* Ga4P3Sb in P3m1, neutral P vacancy (site 3 of 3), 32-atom cell: DFT-r2SCAN average outward breathing displacement of the defect's nearest neighbours -0.143 angstrom, largest atomic shift in the host crystal 0.488 angstrom
* TiV3C2P2 in P3m1: PBEsol+DMFT maximum long-time d-shell magnetic moment in the paramagnetic phase 0.112 μB, maximum equal-time d-shell moment 1.770 μB
* orthorhombic Ca2MgSe3(100) surface in Immm, 8.1 Å thick film: PBEsol+D3(BJ) EA 3.2 eV
* A15 V3Ir in Pm-3n, Sb on the Ir site, 1 out of 8: optB88-vdW density of states within about 0.4 eV of the Fermi energy 0.904 states/eV per atom